ωB97M-V//r2SCAN+rVV10 with a CCSD(T) cluster correction predicts that the etch step (*O)Si(CH3)3 + HCl(g) → (*O)SiCl(CH3)2 + CH4(g) (HCl replacing CH3) on tetragonal α-cristobalite SiO2(101) slab covered by 2.4 OSi(CH3)3 and 2.4 OH per nm² (1.63 nm² surface cell) (remark: r2SCAN+rVV10 missed its lab check on barriers) has an activation energy from the adsorbed state of 2.01 eV, a saddle-point energy relative to the separated reactants of 1.55 eV, a transition-state energy relative to the adsorbed products of 2.99 eV and an effective activation energy Ea,eff (largest uphill climb from any state to a later one, desorption included) of 2.01 eV. transition-state theory on optB88-vdW//r2SCAN+rVV10 (no better than guessing on published processes) predicts that the initial uptake of MoCl5 after the inhibitor 3-hexyne (100 Pa; a full layer wherever it stays) on bare Mo(110) versus methylated amorphous SiO2 (a model of SiOCH), with 2.8 Si-CH3 and 1.4 OH per nm² (precursor at 10 Pa) (remark: r2SCAN+rVV10 missed its lab check on sticking probabilities; first steps on ideal surfaces, not a film's selectivity; one patch of a glass that a learned potential made; the slab may have a lower form; this approach missed its lab check on selectivity; uptake on Mo(110) is rough) has a lg of the substrate-to-substrate uptake rate ratio, Mo(110) divided by SiOCH, T = 250 °C of 1.5. optB88-vdW//rev-vdW-DF2 gives Al(N(CH3)2)Cl2 adsorbed on Al-terminated θ-CuAl2(001) (remark: the same calculation in rev-vdW-DF2 missed its lab check on binding energies) a Gibbs adsorption energy within the harmonic approximation at 200 °C and 10 Pa of -0.94 eV, a Gibbs adsorption energy within the harmonic approximation at 300 °C and 10 Pa of -0.66 eV and a Gibbs adsorption energy within the harmonic approximation at 400 °C and 10 Pa of -0.38 eV. hybrid DFT (HSE06) gives P on Si's site in Si2CN4 (Aea2) (remark: this method missed its lab check) a most positive stable charge of 1 e and a minimum stable charge q_min of -1 e. r2SCAN+rVV10 predicts that lithium- and phosphorus-codoped wurtzite AlN, with 12.5% and 12.5% of cation sites occupied, respectively (fully relaxed, single Al36Li6P6N48 SQS) (remark: this method missed its lab check) has a high-frequency dielectric constant perpendicular to the c axis of 4.41 and an electronic dielectric constant along [0001] of 4.61. r2SCAN-D4//ωB97X-D3(BJ) gives gaseous C2F5 (name: pentafluoroethyl radical) (remark: this method's mean absolute error is over its lab check's limit) an electron affinity E(optimized neutral) − E(optimized anion) of 1.63 eV. RPBE on rescaled r2SCAN geometries predicts that B bound to the Al vacancy in Ti2AlC (P6_3/mmc) (remark: not checked against measurements) has a log₁₀(N_vac/N_host) for a trapped B fraction of 0.5 at T = 100 °C of -12.3, a log₁₀(N_vac/N_host) for a trapped B fraction of 0.5 at T = 400 °C of -7.5 and a log₁₀(N_vac/N_host) for a trapped B fraction of 0.5 at T = 800 °C of -5.3. ωB97M-V//r2SCAN+rVV10 gives the etch step (*Si)3SiCl + HCl(g) → (*Si)2SiCl2 + *SiH (HCl breaking the Si-Si back bond) on Si(111), with one H on each top Si atom (1.15 nm² cell) (remark: r2SCAN+rVV10 missed its lab check on barriers; a higher saddle may lie on the way; a lower path may exist; other bonds change too) an activation energy from the adsorbed state of 2.20 eV, a saddle-point energy relative to the separated reactants of 2.03 eV and a reverse barrier from an intermediate of 2.05 eV. HSE06 on r2SCAN geometries gives an In atom (bonded to 5 O at 2.05 to 2.22 Å) in a-InGaZnO4 (cooling rate 3 K/ps) (sample 7, generated by quenching, no defect introduced) (remark: such values missed their lab check, which had only other elements; a learned potential made the glass) an indium-115 quadrupolar coupling C_Q of 112 MHz. PBEsol + Boltzmann transport predicts that LuPdIn (P-62m) (remark: the same calculation in r2SCAN missed its lab check) has an electrical resistivity due to phonon scattering at 295 K, current along a of 57.4 uOhm cm, an electrical resistivity due to phonon scattering at 295 K, current along c of 24.2 uOhm cm and a phonon-limited electrical resistivity at 295 K, averaged over directions of 39.4 uOhm cm. HISS gives P on Al's site in alpha-Al2O3 (R-3c) (net spin 1 μB at charge +1 and 0 μB at charge 0) (remark: one charge is never the lowest (negative U); such values missed their lab check) a vertical transition energy for radiative electron capture, initial charge state +1 of 2.39 eV, a vertical absorption energy for exciting an electron from the defect at charge 0 to the conduction band of 6.20 eV, an Eem^vert (h⁺ capture, initial q = 0) of 3.25 eV and a vertical hole photoionization energy of the defect in charge state +1 of 7.05 eV. ωB97X-D3(BJ) predicts that gaseous Mn(CO)3 (name: tricarbonylmanganese) has a Hirshfeld partial charge on manganese of 0.12 e, a minimum Hirshfeld charge on a single CO ligand of -0.06 e, a most positive Hirshfeld fragment charge of any coordinated CO of 0.01 e, a Hirshfeld spin density on Mn of 2.95, a lowest CO ligand spin population (Hirshfeld) of -0.01 and a highest CO ligand spin population (Hirshfeld) of 0.03.